First-principles data

fergusonite LuNbO₄ (ε_[100] = +1.6%, uniaxial) was studied in MACE-MPA-0+D3(BJ) (machine-learned potential), where its energy relative to the unstrained cell equals 1.605 meV/atom and its uniaxial stress, positive in tension equals 2.554 GPa.

Within r2SCAN, CaAgO2 (P4/mmm) (on the lattice of SrAgO2) is found to have a lowest optical phonon at the zone centre (negative if imaginary) of -102.3 cm⁻¹.

Within HSE06+D3(BJ), I1 Sb1 Se1 (#186) is found to have an electron effective mass of 1.11 electron masses.

Within HSE06+D3(BJ), Br1 I1 O2 Sc2 (#12) is found to have a volume of 20.4 Å³ per atom.

Cs3AsO4 (P63) was studied in PBEsol, where its elastic constant C33 equals 14.29 GPa, its elastic constant C44 equals 5.49 GPa, its Poisson's ratio (Hill average) equals 0.336, its longitudinal speed of sound in a polycrystal equals 1.600 km/s, its transverse speed of sound in a polycrystal equals 0.795 km/s and its elastic Debye temperature equals 86.63 K.

Al1 As3 In3 Sb1 (#25) (at 2 GPa) was studied in r2SCAN, where its volume equals 27.5 Å³ per atom.

Within PBEsol, Bi1 S1 Zn2 (#166) is found to have a formation energy of -0.19 eV per atom.

As3 Ga1 In4 P2 (#160) (at 3 GPa) was studied in PBEsol, where its lowest optical phonon at the zone centre (negative if imaginary) equals 30.49 cm⁻¹.